When Mg2BiSbO6 [R3] is calculated with r2SCAN, the most intense Raman peak is 668 cm^-1, the percentage share of the strongest Raman line in the spectrum's area is 21, the scattering efficiency of the strongest Raman-active phonon is 170 ×10⁻⁹ per cm per sr, the total Raman scattering efficiency is 790 ×10⁻⁹ per cm per sr and the average high-frequency dielectric constant ε_∞ is 4.44.